Within LAK ΔSCF on r2SCAN geometries, a Ga atom (with a share of the trapped electrons; neighbours O at 1.87, 1.90 and 1.91 Å; nearest metal Ga at 2.41 Å; 2.29 Å from the defect) at interstitial H (charge -1; as a hydroxyl; nearest metals Ga at 2.3 Å, Zn at 2.5 Å, Ga at 2.7 Å, Zn at 2.8 Å and Ga at 2.9 Å) in a-GaZnO (Ga:Zn = 2:1) (remark: not checked against measurements; a learned potential made the glass; metals trap two of the electrons; without the cell's charged background, about 0.2 eV higher per unit of positive charge) is found to have a core-electron binding energy shift ΔCEBE of Ga 2p from the Ga mean in the defect-free film of -0.67 eV. the reaction Al(hfac)Cl2* → Al(hfac)Cl* + Cl* on Al/Cu-terminated η2-CuAl(001) (axes b < c < a) (hfac: hexafluoroacetylacetonate) was studied in RPBE//rev-vdW-DF2, where its E_a from the adsorbed reactant equals 0.04 eV and its transition-state energy relative to the gas-phase reactant equals -1.06 eV. The ligand transfer F* + Hhfac → hfac* + HF, which hands hfac to a top Hf atom (originally bonded to 5 F and 1 O) on amorphous HfO₂ film surface carrying 6.7 fluorine atoms per nm² (surface unit cell of 1.19 nm²) was studied in rev-vdW-DF2//r2SCAN+rVV10 (remark: not checked against measurements; one patch of a glass that a learned potential made; the surface is metastable, as it has a lower form), where its relative energy of the most stable bound configuration found, referenced to the separated reactants equals -1.32 eV and its reaction energy from the most stable bound state found to the separated products equals 1.02 eV. Within PBEsol, the band of the rock of CH3 bonded to N (the highest in wavenumber of 3 such; 3 modes per cell) at the reacting site after the step O-H* + Mo(NMe2)4 → O-Mo(NMe2)3* + HNMe2 on α-cristobalite SiO₂(101) slab bearing 4.9 single silanols (≡Si-OH) per square nanometer of surface (1.6 nm² supercell) (remark: not checked against measurements; the product may have lower forms; rough, from few k-points) is found to have a total in-plane IR intensity per cell (both components added) of 9.1 km/mol. Within rev-vdW-DF2, the band of the rock of CH3 bonded to Ir (2 modes per cell) at the reacting site before the step Me* + H* → CH4 (earlier: CH4 dissociates at a bond to H) on bare (111)-oriented Ir (1.0 nm² supercell) (remark: such values missed their lab check in r2SCAN+rVV10) is found to have an intensity-weighted centroid of the harmonic frequencies of 744 cm^-1. Within PBE0-D3(BJ)/SMD//B3LYP-D4, the Ge–Si oxidation reaction between ClO⁻ and the GeH₂(OH)–SiH₃ molecular cluster model of SiGe in aqueous solution (extra explicit H2O: 3, etchant: 1 mol/L, reaction type: multistep oxidation) (remark: this method missed its lab check; no saddle was found, so a constrained structure stands in for it) is found to have a G(TS1) − G(separated reactants) for Ge–O formation at 25 °C of 38.5 kJ/mol. Within LAK on r2SCAN geometries, an In atom (bonded to 5 O; 3.61 Å from the defect) at an O vacancy holding two H (charge 0; as two H on metals; the missing O was bonded to 2 Ga; nearest metals Ga at 1.7 Å, Ga at 1.9 Å, Ga at 2.6 Å, In at 3.4 Å and In at 3.5 Å) in a-InGaO (In:Ga = 1:2) (remark: such values missed their lab check, which had only other elements; a learned potential made the glass; includes a lasting rearrangement of the glass) is found to have a QCC C_Q for In-115 of -202 MHz. Within r2SCAN, an In atom (neighbours O at 2.05, 2.06, 2.06 and 2.11 Å; nearest metal Zn at 3.15 Å; 3.94 Å from the defect) at an O vacancy with one H 2.5 Å away (charge 0; as H on metal; the missing O was bonded to 1 In, 1 Ga and 1 Zn; the metals nearest to the vacant site are In at 2.0 Å, Zn at 2.2 Å, In at 2.6 Å, Ga at 3.1 Å and Zn at 3.1 Å) in amorphous InGaZnO4 of low density (5.24 g/cm³) (remark: not checked against measurements; a learned potential made the glass; this method's Ga and In couplings were 30 to 70% too small in two measured radicals; the isotropic part lacks core polarization; this form is never the stable one in HSE06) is found to have a Fermi contact term for ¹¹⁵In of 40.8 MHz, a ¹¹⁵In A-tensor principal value (smallest by absolute value) of 39.9 MHz, a ¹¹⁵In hyperfine coupling tensor principal component (intermediate in magnitude) of 40.6 MHz and a principal value of A(¹¹⁵In) with the largest magnitude of 41.8 MHz. Within ωB97M-V/C-PCM//B3LYP-D4, aqueous-phase scission of the silicon–oxygen bond in Si(OSiH₃)F₂-OSiH₃ (a molecular model for SiO₂) by the F⁻ ion (associative attack at 1 molar etchant, with 6 more water molecules included explicitly) (remark: this method missed its lab check) is found to have a G(TS4) − G(separated reactants) for H transfer at 25 °C of 24.8 kJ/mol, a Gibbs free energy of the fourth intermediate (adduct) relative to the separated reactants at 25 °C of 19.7 kJ/mol, a free energy of TS5 (Si-O bond breaking) at 25 °C with respect to the separated reactants of 21.2 kJ/mol and a G(product complex) − G(separated reactants) at 25 °C of -4.0 kJ/mol. Within PBEsol on r2SCAN geometries, one impact of a neutral 5 eV Cl atom on rearranged form of bare β-Si3N4(0001) (incident along the normal, on a line that passes 1.78 Å from N 0.8 Å below the top and 0.46 Å from Si 1.9 Å below the top, slab at 0 K) (remark: not checked against measurements; one trajectory, not a mean) is found to have a lasting ΔE: relaxed slab with Cl and whatever it lost, at rest, minus pristine slab and free Cl of -3.29 eV. a threefold-coordinated Si atom with one dangling bond and three N neighbours, near the interface between Si₃N₄ and GaN(1-100) (4.5 Å into the amorphous Si3N4 from interface 1, Fermi level at the VBM of GaN, against H2 molecules) was studied in HISS (remark: one site in one model; not checked against measurements), where its ΔE_f (q = +1) from the H-terminated site equals -1.93 eV, its ΔE_f (q = 0) from the H-terminated site equals 1.67 eV and its ΔE_f (q = -1) from the H-terminated site equals 5.44 eV. Within HSE06-D3(BJ)//r2SCAN+rVV10 with a ωB97M-V cluster correction, the etch step F(g) → F (on its neighbour Si), with the surface's Si-Si parted (the first reaction of F• near the Si-Si back bond of (*Si)2(*SiH)SiF) on silicon (100)-(2×1) with a single hydrogen on each dimer atom (surface unit cell of 1.18 nm²) (remark: not checked against measurements; its electronic state is in doubt) is found to have a product energy with respect to the separated reactants of -3.23 eV. The K_Ga defect in GaN (gallium(III) nitride) (charge +1, spin 3/2, about Cs symmetry, nucleus: Ga with 4 N at 1.93 to 1.95 Å, 1.95 Å from the atom with the most spin) was studied in DD-PBE0 on HSE06 geometries (remark: a state with opposed spins is lower; the ground state is unsure), where its C_Q(⁶⁹Ga) equals 20.0 MHz and its spin density integrated over the atom's Voronoi cell equals -0.007 electrons. Within r2SCAN with HSE06 band edges, the C_Al defect in alpha-aluminium fluoride in R-3c (at the chemical-potential limit giving the lowest formation energy, Δμ(C) = 0 eV, Δμ(Al) = -7.98 eV (elemental references)) (remark: an unsure finite-size correction; not checked against measurements) is found to have a charge-state -4 formation energy (E_F at the VB maximum) of 39.95 eV and a charge-state -5 formation energy (E_F at the VB maximum) of 50.66 eV. An O atom (bonded to 2 Ga and 1 Zn; to 1 In, 2 Ga and 1 Zn without the defect; 1.67 Å from the defect) at an O vacancy holding two H (charge +2; as one H on metal and a hydroxyl; the missing O was bonded to 2 In, 1 Ga and 1 Zn; nearest metals Zn at 1.8 Å, Ga at 1.9 Å, In at 2.8 Å, In at 2.8 Å and In at 3.2 Å) in amorphous InGaZnO_x (In/Ga/Zn molar ratio 3/2/1) was studied in r2SCAN (remark: such values missed their lab check; a learned potential made the glass), where its NQCC C_Q for ¹⁷O equals -4.08 MHz and its electric field gradient asymmetry parameter equals 0.76. Within HSE06, m-phase Hf₀.₂₅Zr₀.₇₅O₂ (P21/c) with a titanium content of 3.12% of all cations (fully relaxed Zr₂₄Hf₇TiO₆₄ supercell, one special quasi-random structure) (remark: not checked against measurements) is found to have an ε_∞ (mean) of 4.50. Within r2SCAN+rVV10, S₁/h-BN monolayer (single adatom) is found to have a shortest distance to an N atom at the most stable adsorption site of 1.89 Å, an elevation above the unadsorbed surface's outermost atom at the energetically lowest site of 2.13 Å, a q_Bader at the most stable adsorption site of -0.24 e and a magnitude of the adatom's Hirshfeld magnetic moment (spin only) at the lowest-energy site of 0.00 μ_B. Interstitial N in PbZrO3 in Pbam was studied in HSE06 (remark: a lower state may be missing; the host's gap is unsure; this method missed its lab check), where its (3+/0) charge transition level above the VBM equals 1.40 eV, its (3+/0) charge transition level below the CBM equals 2.52 eV, its (0/1-) charge transition level above the VBM equals 1.72 eV and its (0/1-) charge transition level below the CBM equals 2.20 eV. Within LAK on r2SCAN geometries, a Ga atom (neighbours O at 1.90, 1.92, 1.97 and 2.07 Å; nearest metal In at 3.11 Å; 1.79 Å from the defect) with the most spin in its sphere at an O vacancy (charge +1; the missing O was bonded to 3 Ga; nearest metals Ga at 1.8 Å, Ga at 2.1 Å, Ga at 3.0 Å, Zn at 3.1 Å and Ga at 3.5 Å) in amorphous InGaZnO_x (In/Ga/Zn molar ratio 1/4/1) (remark: not checked against measurements; a learned potential made the glass; the isotropic part lacks core polarization; this form is never the stable one in HSE06) is found to have an isotropic hyperfine parameter for ⁶⁹Ga of 2512 MHz, a gallium-69 principal hyperfine value of least magnitude of 2442 MHz, a ⁶⁹Ga HFC tensor principal value of intermediate magnitude of 2443 MHz and a largest-magnitude principal value of the ⁶⁹Ga hyperfine tensor of 2650 MHz. In diffusion along the Σ7 (21-30)[0001] symmetric tilt grain boundary in hcp Ru was studied in RPBE (remark: the same calculation in r2SCAN missed its lab check), where its Q along [0001] (formation + migration) equals 3.31 eV. Within optB86b-vdW on r2SCAN geometries, the Ca_Si defect in orthorhombic NiSi (nickel monosilicide) in Pnma (chemical potentials bounded by the elemental phases or spontaneous vacancy formation, competing compounds not considered) (remark: not checked against measurements) is found to have a defect formation energy of dissolved Ca, Ni-rich chemical potentials, bulk Ca reference of 0.43 eV and a defect formation energy of dissolved Ca, Si-rich chemical potentials, bulk Ca reference of 1.41 eV. Within RPBE//rev-vdW-DF2, the reaction CCHN* → CHC* + N* on Co/Si-terminated CoSi2(110) is found to have an E_a from the adsorbed reactant of 1.17 eV. Ag_ad on free-standing ML InSe was studied in r2SCAN+rVV10+SOC (remark: such values missed their lab check), where its (1+/0) charge transition level above the VBM equals 1.51 eV, its (1+/0) charge transition level below the CBM equals 0.54 eV, its defect level ε(+1/0) with respect to the vacuum level equals -4.73 eV, its (0/1-) charge transition level above the VBM equals 2.11 eV, its (0/1-) charge transition level below the CBM equals -0.06 eV and its defect level ε(0/-1) with respect to the vacuum level equals -4.13 eV. Ga on Hf's site next to La on Zr's site in HfZrO4 in Pc (polar orthorhombic phase, Hf and Zr in alternate (001) planes, charge -1, spin 1/2, about C1 symmetry, nucleus: Hf with 7 O at 2.02 to 2.31 Å, 2.12 Å from the atom with the most spin) was studied in PBEsol on HSE06 geometries (remark: this charge is never the stable one), where its spin density integrated over the atom's Voronoi cell equals -0.001 electrons. The V_Si–O complex in hexagonal TaSi₂ (tantalum disilicide) in P6₂22 (O at a site neighboring 1 Si) was studied in r2SCAN (remark: rough, from a coarse k-mesh), where its relaxation volume equals 0.7 Å³. Al(acac)(CH₃)₂(ads) on Cu(111) (acac: acetylacetonate) was studied in detailed balance with unit sticking on r2SCAN+rVV10//rev-vdW-DF2 (remark: the same calculation in rev-vdW-DF2 missed its lab check on binding energies), where its common logarithm of the desorption rate coefficient k_des in s⁻¹ at 200 °C equals 7.4, its common logarithm of the desorption rate coefficient k_des in s⁻¹ at 300 °C equals 9.0 and its common logarithm of the desorption rate coefficient k_des in s⁻¹ at 400 °C equals 10.1. Within r2SCAN, substitutional B on the Si site at the Si-terminated NiSi₂(111)/Ta-terminated WC-type TaN(0001) coincidence interface (solute coverage 1 atom per 0.88 nm², 7:12 coincidence cell, 10.9° rotation, TaN strained -1% and -1%) (remark: not checked against measurements; an idealized interface, with no sites tried inside the TaN; the host has moments that may be an artifact; the conductor would break within itself first) is found to have an E_seg^FS, substitutional solute from bulk NiSi₂ to the NiSi₂ fracture surface (negative = bound) of -0.25 eV. The C_Al defect in AlN (aluminum nitride) (μ_tot(q = +2) = 1 μB, μ_tot(q = +1) = 0 μB) was studied in r2SCAN (remark: one charge would lose its carrier to a band; such values missed their lab check), where its ΔE_rel at q = +1, initial geometry q = +2 equals 1.26 eV. the gas-phase ligand exchange Ru(acac)2(CO)2 + Al(CH3)2Cl → Ru(acac)Cl(CO)2 + Al(acac)(CH3)2 (acac: acetylacetonate) was studied in ωB97X-D3(BJ) (ωB97X-V for some structures), where its entropy of the singlet transition state for step 1 of 2 relative to the separated reactants at 298 K and 1 bar equals -197.9 J/(mol K) and its zero-point vibrational energy (ZPVE) of the transition state relative to the separated reactants for singlet step 1 of 2 equals -0.1 kJ/mol. Within r2SCAN, an extra Ge atom in phosphosilicate glass with one P to eight Si (charge 0, mean over cells' lowest sites) (remark: not checked against measurements; the glass is a bond-switching model) is found to have a solution energy referenced to bulk Ge of 1.66 eV and a solution energy (atomic Ge reference) of -2.22 eV. acid-promoted hydrolysis of the Sn–N linkage in Sn(OH)₃-NHSn(OH)₃, a molecular model of surface-oxidised tin nitride, by H₃O⁺ in the aqueous phase (3 additional explicit water molecules, 1 M etchant, hydrolysis) was studied in PBE0-D3(BJ)/SMD//B3LYP-D4 (remark: this method missed its lab check; includes the metal's uptake of water; the metal may hold too few waters; forms with a further bridge, which can be much lower, were left out), where its Gibbs free energy of the reactant complex relative to the separated reactants at 25 °C equals -92.4 kJ/mol and its G(product complex) − G(separated reactants) at 25 °C equals -120.9 kJ/mol. Within HISS, an N vacancy with added O near the interface of SiO2 on Si3N4 (model 2) (0.0 Å into the amorphous Si3N4 from interface 1) (remark: one site in one model; not checked against measurements) is found to have a passivation energy with respect to molecular O₂ for E_F at midgap of amorphous Si₃N₄ (exothermic < 0) of -5.06 eV and a ΔE_rxn for passivation from H₂O releasing H₂ (exothermic negative), at mid-gap E_F of amorphous Si₃N₄ of -2.30 eV.